{"formula": "4H-SiC", "case": "-0.5% biaxial strain in the (10-10) plane", "experiment": "SiC (4H, P63mc): static permittivity = 10 (298 K, undoped)", "xc": "DFT-PBEsol", "static dielectric constant": 10.6}
{"formula": "SnZrBa₂O₆", "sg": "#123", "case": "+1.2% biaxial strain in the (110) plane", "xc": "LAK", "remark": "doubtful", "directionally averaged hole effective mass (harmonic mean) [m_e]": 1.287}
{"formula": "PtRu₃", "sg": "#25", "xc": "DFT-PBE", "formation energy [eV/atom]": 0.05}
{"formula": "CrHI", "sg": "P63/mmc", "xc": "BLYP", "magnetic moment [μB/atom]": 1.33}
{"formula": "cubic ZrCaO₃", "sg": "#221", "case": "on the lattice of SrZrO3", "xc": "PW91", "calculated electronic band gap [eV]": 3.29}
{"formula": "CuI", "case": "sheet, -1.5% uniaxial strain in its plane, at right angles to a shortest lattice vector", "xc": "DFT-PBE", "remark": "doubtful", "in-plane strain perpendicular to the loading direction [%]": 0.062}
{"formula": "MoS₂", "case": "2D sheet, +0.8% uniaxial strain in its plane, at right angles to a shortest lattice vector", "xc": "HSE06@PBE", "calculated electronic band gap [eV]": 2.35}
{"formula": "InI", "case": "2D sheet, +0.5% uniaxial strain in its plane, at right angles to a shortest lattice vector", "xc": "DFT-PBE", "remark": "doubtful", "electron band mass [m_e]": 0.24}
{"formula": "GeSc₂S₄", "sg": "#119", "xc": "DFT-PBE", "electron band mass [m_e]": 0.49}
{"formula": "PbSi₉", "sg": "#160", "case": "at 2 GPa", "xc": "DFT-r2SCAN", "calculated electronic band gap [eV]": 0.00}
{"formula": "PbHgSTe", "sg": "#156", "xc": "DFT-PBEsol", "DOS near EF (about ±0.2 eV) [states/eV per atom]": 0.049}
{"formula": "CrAsO₄F", "sg": "#62", "xc": "PBE+U", "formation energy [eV/atom]": -1.90}
{"formula": "Ca2SnGeF8", "sg": "P4mm", "xc": "HSE06@PBE", "calculated Eg (direct) [eV]": 4.687}
{"formula": "SiSe₂", "sg": "#72", "case": "on the lattice of SiS2", "xc": "PET-MAD-S 1.6+D3(BJ) (machine-learned potential)", "lowest optical phonon frequency at Γ (imaginary shown as negative) [cm⁻¹]": 68.67}
{"formula": "Al₂GaSb₃", "sg": "#44", "case": "+2.25% uniaxial strain along [010]", "xc": "DFT-PBEsol", "lattice parameter along the a axis [Å]": 4.351, "lattice parameter b [Å]": 13.34, "c [Å]": 6.076, "calculated density [g/cm3]": 4.603, "average nearest-neighbor distance [Å]": 2.664, "minimum first-shell coordination distance d_min of Al [Å]": 2.669}
{"formula": "TaNbSeTe₃", "sg": "#156", "xc": "DFT (LDA)", "DOS near EF (about ±0.2 eV) [states/eV per atom]": 1.008}
{"formula": "MoTi₃Si₃Ge", "sg": "#25", "case": "+2.4% biaxial strain in the (100) plane, other dimensions held", "xc": "DFT (LDA)", "DOS near EF (about ±0.2 eV) [states/eV per atom]": 0.648}
{"formula": "Sc2Ga2AlN5", "sg": "R3m", "xc": "rev-vdW-DF2", "directionally averaged hole effective mass (harmonic mean) [m_e]": 0.667}
{"formula": "AlYN₂", "sg": "#123", "xc": "PET-MAD-S 1.6 (machine-learned potential)", "remark": "without LO-TO splitting", "highest-frequency Γ mode without LO–TO splitting [cm⁻¹]": 617}
{"formula": "Mg₆S₄TeSe", "sg": "#146", "xc": "MACE-MPA-0 (machine-learned potential)", "formation energy [eV/atom]": -1.29}
{"formula": "Zr4Co2In5", "sg": "P2/m", "xc": "DFT-PBE", "DOS near EF (about ±0.4 eV) [states/eV per atom]": 0.548}
{"formula": "TiBi₂ZnO₆", "sg": "#146", "xc": "DFT-r2SCAN", "remark": "doubtful: it includes the strain energy of another functional's geometry", "formation energy [eV/atom]": -2.01}
{"formula": "Mn₂LiTe₄", "sg": "#227", "case": "spins alternating (001) planes", "xc": "DFT-r2SCAN", "DOS near EF (about ±0.4 eV) [states/eV per atom]": 0.434, "largest single-site spin moment (m_max) [Bohr magnetons]": 3.739}
{"formula": "NbTa₃C₄", "sg": "#25", "case": "+1.5% uniaxial strain along [001]", "xc": "DFT-PBE", "DOS near EF (about ±0.2 eV) [states/eV per atom]": 0.857, "ΔE vs. the undeformed cell [meV per atom]": 3.466, "uniaxial stress (+ tensile, − compressive) [GPa]": 6.414}